Simulation summary

Ir(111) (clean surface), ordered monolayer of the phosphonic acid C18H39O3P (R-PO(OH)2 → RPO3* + H2, R = octadecyl), 3.93 molecules per nm², 1 per cell by r²SCAN+rVV10 on rev-vdW-DF2 geometries (remark: not checked against measurements) => φ (uncoated substrate) 5.64 eV
α-cristobalite SiO2(101) at a single-silanol coverage of 4.9 groups/nm², etch step (*NH)2(*O)SiF + CH3F(g) → (*NH)2SiF2 + *OCH3 (CH3F breaking the Si-O back bond; NH in place of two of the site's O neighbours), 1.63 nm² cell by r²SCAN+rVV10 => bond length d_Si–F in the product for the bond formed in the reaction 1.59 Å, bond length d_O–C in the product for the bond formed in the reaction 1.44 Å
monoclinic HfO2 (P21/c), pair made of a substitutional lutetium impurity at the hafnium site and a substitutional fluorine impurity at the oxygen site, on the O site with 3 Hf neighbours at a mean 2.08 Å, net spin 0 μB at charge 0 and 1 μB at charge -1 by HISS (remark: depends on the cell's size; the carrier changes its orbital on the way; from an extrapolated curve; such barriers missed their lab check, and real ones can be far lower) => classical electron-capture energy barrier from the crossing of the configuration-coordinate curves, initial charge 0 0.18 eV, E_b (Marcus), electron capture, q = 0 0.19 eV
monoclinic Ga2O3, pair made of a substitutional zinc impurity at the gallium site and a substitutional tin impurity at the gallium site, in its lowest form at each charge by HSEsol (remark: the pair may not be bound; its two charges lie on unlike sites or axes; not checked against measurements) => double donor level (2+/+) above E_v 0.29 eV, ∂(ε(+2/+1) − E_VBM)/∂P -15 meV/GPa, pressure coefficient of the energy separation from the (+2/+1) level up to the CBM 59 meV/GPa
2H-AlN, pair made of a substitutional lithium impurity at the aluminum site and a substitutional germanium impurity at the aluminum site, charge 0, spin 1/2, about Cs symmetry, nucleus: Al with 4 N at 1.87 to 1.90 Å, 1.89 Å from the atom with the most spin by r²SCAN on HSE06 geometries (remark: the isotropic part lacks core polarization) => ²⁷Al Fermi contact coupling A_iso -26.3 MHz, axial part b of the aluminum-27 hyperfine interaction (A∥ = A_iso + 2b) 0.83 MHz
otherwise clean Si0.5Ge0.5(001)(2×1) of an unrelaxed epilayer lattice-locked to silicon, −2.0% biaxial strain, reaction GeCl3* → GeCl2* + Cl* (decomposition of an adsorbed fragment; the group's Cl moves to a surface Si atom that is two bonds from its site, and its Ge atom bonds to a surface Ge atom that is two bonds from its site) at the two atoms of one dimer (Si-GeCl3 and Si-Cl), 2.36 nm² cell by r²SCAN+rVV10 (remark: a state with two lone dangling bonds may have a lower, spin-polarized form; one random arrangement of the alloy; the reference surface relaxed to a lower form; the surface rearranged as it relaxed) => ΔE_ZPE of the reaction 0.01 eV
Ta (Im-3m), Co migration by the vacancy mechanism, path: the lowest for long-range travel, on Ta's site, paired with a vacancy of Ta by DFT (PBEsol) (remark: this method missed its lab check) => E_m(ΔV/V_0 = +1.5%, hydrostatic strain) 1.577 eV, diffusion barrier with +2% equibiaxial strain applied in the (110) plane (most favourable orientation) 1.495 eV, migration energy at -1% strain under uniaxial stress along [100], most favorable orientation 1.637 eV, migration energy at +1% strain under uniaxial stress along [100], most favorable orientation 1.622 eV
H–I bond scission in adsorbed HI to give adatoms on fluorine-precovered Ru(0001) (11.8 F atoms/nm²), 1.02 nm² cell by rev-vdW-DF2 (remark: this method missed its lab check on clean surfaces' barriers) => forward barrier E_a,fwd, referenced to the adsorbed reactant 0.56 eV, reverse barrier referenced to the products adsorbed separately 1.46 eV
Si (Fd-3m), interstitial Zr at the Lomer edge dislocation, Burgers vector 1/2⟨110⟩, line along ⟨110⟩, glide plane (001), core structure: 5/7 ring, one defect per 15.4 Å of line by DFT (r2SCAN) (remark: this method missed its lab check; may be much too strong, as the cell's other dislocations add to the shear; the crystal between the cell's cores is strongly sheared) => defect–dislocation interaction energy at E_F = E_g/2 above the VBM, attraction counted as positive, charge 0 at the core and +1 in bulk 1.88 eV, defect–dislocation interaction energy at defect charge q = +1, with attraction counted as positive 1.62 eV, defect–dislocation interaction energy at defect charge q = 0, with attraction counted as positive 2.13 eV
hydroxylated α-Al2O3(0001), with 15.3 bridging OH per nm², reaction O-H* + Ta(NtBu)(NMe2)3 → O-Ta(NtBu)(NMe2)2* + HNMe2 (first ligand exchange), 1.37 nm² cell by HSE06-D3(BJ)//r²SCAN+rVV10 (remark: not checked against measurements) => reactant adsorption energy (negative if bound) -1.23 eV, final-state energy with the by-product desorbed, referenced to the isolated reactants (best site found) -2.12 eV, reaction energy from isolated reactants to adsorbed products (before desorption) -0.46 eV
amorphous Ga-Zn oxide (Ga:Zn = 1:1), H atom (of a hydroxyl; nearest O at 0.973 and 1.85 Å; its O has Ga at 1.90 Å (which has 5 O), Zn at 2.02 Å (4 O)) at interstitial H (charge +1; as a hydroxyl; nearest metals Ga at 2.4 Å, Ga at 2.4 Å, Zn at 2.5 Å, Zn at 2.6 Å and Zn at 2.9 Å) by HSE06 on r²SCAN geometries (remark: such values missed their lab check, which had only other elements; a learned potential made the glass) => C_Q (e²qQ/h) of ²H 0.267 MHz, EFG asymmetry parameter η 0.08
Ge diffusion along the coincidence interface between Cu (111) and the Ta-terminated (0001) face of WC-type TaN, matched at 4:3 surface cells, rotated by 30°, TaN strained by -0.6% and -0.6% by RPBE (remark: the same calculation in r2SCAN missed its lab check; an idealized interface; may depend on the cell's width) => activation energy in the easiest direction minus the bulk value -0.80 eV, E_a,gb(min) − E_a,bulk + ΔE_seg -1.21 eV
the reaction SiHCl3* → SiHCl2* + Cl* on Si/Ti-terminated Ti5Si3(0001) by r²SCAN+rVV10//rev-vdW-DF2 (remark: not checked against measurements; run without spin, with rev-vdW-DF2's change with spin added; the program warned about an electronic state) => ΔE_r (each adsorbed species calculated separately) -2.05 eV
gaseous FeO(OH), name: hydroxooxoiron by binary-encounter-Bethe (BEB) theory on G0W0 levels//ωB97X-D3(BJ) (remark: not checked against measurements; a ground state's spin is unsure) => maximum total ionisation cross section by electron impact 7.41 Å², electron kinetic energy at the ionisation cross-section peak (E_peak) 98 eV
the aqueous oxidation of the Si-Si bond of Si(OH)3-SiH2PH2 (a cluster model of phosphorus-doped silicon) by HO2⁻, 3 further explicit waters, etchant at 1 mol/L, multistep oxidation by r²SCAN-D4/SMD//B3LYP-D4 (remark: this method missed its lab check) => Gibbs free energy of the reactant complex relative to the separated reactants at 25 °C -22.5 kJ mol⁻¹, first transition-state free energy referenced to the reactants at infinite separation (silicon–oxygen bond formation, 25 °C) 18.1 kJ mol⁻¹, ΔG(INT) vs. separated reactants (adduct, 25 °C) -1.8 kJ mol⁻¹, Gibbs free energy of TS2 (Si–O formation, Si–Si and O–O cleavage, H transfer) relative to the separated reactants at 25 °C -9.1 kJ mol⁻¹, ΔG of the product complex vs. separated reactants (25 °C) -554.3 kJ mol⁻¹
HCHO adsorbed on Rh(111) precovered with 6.0 Cl per nm², 1.01 nm² cell by r²SCAN+rVV10//rev-vdW-DF2 (remark: the same calculation in rev-vdW-DF2 missed its lab check on clean surfaces; the slab's lower magnetic state isn't used) => E_ads (negative if bound) -0.83 eV, change in adsorption energy relative to the clean surface (positive = weaker binding) 0.56 eV
amorphous InGaZnO4 with 6.9 OH groups/nm², surface Ga atom (bonded to 4 O, and to N of the adsorbate; 1.0 Å below the adsorbate-free surface's top heavy atom) beside the adsorbed product of the step O-Zr(NMe2)3* + H2O → O-Zr(NMe2)2(OH)* + HNMe2 (earlier: Zr(NMe2)4 binds at O-H and loses NMe2 as HNMe2), coverage 0.86 per nm² by PBEsol ΔSCF on r²SCAN+rVV10 geometries (remark: its lab check passed, but had no case like this; one small patch, and a learned potential made the glass; the surface is metastable, as it has a lower form; the product may have lower forms) => E_B(Ga 2p3/2) − E_B(substrate Ga 2p3/2) 0.08 eV
Ti substituting for Si at the Σ5 (210)[001] symmetric tilt grain boundary in fluorite NiSi2, one solute atom per 1.30 nm² by DFT (r2SCAN) (remark: not checked against measurements; the solute relaxes over 1 Å off that site) => minimum segregation energy over all sites, relative to a substitutional site in bulk NiSi2 (negative if bound) -0.72 eV
4H-SiC, pair made of a silicon vacancy defect and a substitutional nitrogen impurity at the carbon site, on the hexagonal site of C and the quasi-cubic site of Si, net spin 1 μB at charge -2 and 0 μB at charge -3 by DD-r²SCAN + one-dimensional multiphonon theory with HSE06 coupling (remark: such values missed their lab check badly, and real capture can be far faster) => direct multiphonon electron capture cross-section at 300 K, charge state -2 5.4e-20 cm²
N2H4 adsorbed on Mo(321) with a precoverage of 1.2 C6H6 nm⁻², 1.67 nm² cell by RPBE//rev-vdW-DF2 (remark: the same calculation in rev-vdW-DF2 missed its lab check on clean surfaces) => E_ads (negative if bound) -0.96 eV
amorphous Ga-Zn oxide (Ga:Zn = 2:1), Ga atom (bonded to 3 O; to 4 O without the defect; 1.51 Å from the defect) at an O vacancy (charge 0; the missing O was bonded to 2 Ga and 1 Zn; nearest metals Ga at 1.5 Å, Ga at 1.6 Å, Zn at 1.6 Å, Zn at 3.7 Å and Ga at 3.8 Å) by DFT (r2SCAN) (remark: such values missed their lab check; a learned potential made the glass; the sign means little, as η is near 1) => ⁷¹Ga C_Q 5.3 MHz, EFG asymmetry parameter η 0.93
a free-standing (111) film of 6 cation layers cut from polar orthorhombic (Pca21) ZrO2, polar axis c, with 1 × (OH⁻ added on the positive face and H⁺ added on the negative face), doped with 2 Y for Zr and 1 O vacancy per 46 Å² cell, dopants in the outermost cation layer at the polarization's positive face by LDA on r²SCAN+rVV10 geometries (remark: not checked against measurements; includes a lasting rearrangement of the host) => dopant formation energy with bixbyite Y2O3 as source and monoclinic ZrO2 as sink -0.823 eV per Y
gaseous Ir(dmae), name: (2-dimethylaminoethoxo)iridium by G0W0@ωB97X-D3(BJ)//ωB97X-D3(BJ) (remark: not checked against measurements) => electron binding energy of occupied level 19, numbered downward from the highest with degenerate levels taken together 23.7 eV, electron binding energy of occupied level 20, numbered downward from the highest with degenerate levels taken together 23.9 eV, electron binding energy of occupied level 21, numbered downward from the highest with degenerate levels taken together 29.0 eV, electron binding energy of occupied level 22, numbered downward from the highest with degenerate levels taken together 29.9 eV
Ge(111) with one H bonded to every outermost Ge atom, etch step (*Ge)GeH2F + H(g) → *Ge• + GeH3F(g) (H• breaking the last Ge-Ge back bond), 1.25 nm² cell by transition-state theory on HSE06-D3(BJ)//r²SCAN+rVV10 with a CCSD(T) cluster correction (remark: this method missed its lab check on barriers; semilocal DFT tends to lower or remove radicals' barriers) => log10(rate/s⁻¹) per free site, from the gas at 1 Torr and 25 °C -0.2, log10(rate/s⁻¹) per free site, from the gas at 1 Torr and 250 °C 2.1, log10(rate/s⁻¹) per free site, from the gas at 1 Torr and 600 °C 3.4
bixbyite In2O3 (Ia-3), pair made of an indium vacancy defect and a substitutional molybdenum impurity at the indium site, on the In site with 6 O neighbours at a mean 2.18 Å and the In site with 6 O neighbours at a mean 2.19 Å, net spin 1 μB at charge +1 and 0 μB at charge 0 by DFT (r2SCAN) (remark: one charge is never the lowest (negative U); this method missed its lab check) => donor level (+/0) above E_v 0.39 eV, donor level (+/0) below E_c 1.28 eV
Ti_Co at the Σ9 (221)[1-10] STGB in fluorite-type CoSi2, 2.36 solute atoms per nm² by PBEsol + Landauer transport (remark: the same calculation in r2SCAN missed its lab check on pure metals' clean boundaries; the solute changed the boundary's structure; may not be converged) => segregation-induced change in GB specific resistance 0.4 fΩ m², specific resistance (resistance × area) 2.29 fΩ m², mean electron reflection probability 65.3 %, Landauer conductance per unit area 0.2847 ×10¹⁵ S/m²
rutile TiO2 (P42/mnm), substitutional tungsten impurity at the titanium site, net spin 0 μB at charge +2 and 1 μB at charge +1 by HISS (remark: depends on the cell's size; such values missed their lab check) => lattice relaxation energy in charge state +2, starting from the relaxed structure of charge state +1 1.13 eV, Huang–Rhys factor for lattice relaxation after the charge-state change +1 → +2, evaluated in charge state +2 24, effective mode energy in charge state +2, one-dimensional +2/+1 configuration coordinate 41 meV, effective mode energy in charge state +1, one-dimensional +2/+1 configuration coordinate 39 meV
ordered Hf0.5Zr0.5O2 (P21), substitutional barium impurity at the zirconium site, an ordered alloy by DFT (r2SCAN) (remark: this charge state isn't settled) => shortest Ba–O bond length, q = +4 2.48 Å, Ba off-site displacement, q = +4 0.48 Å, shortest Ba–O bond length, q = +3 2.44 Å, Ba off-site displacement, q = +3 0.42 Å, shortest Ba–O bond length, q = +2 2.43 Å, Ba off-site displacement, q = +2 0.45 Å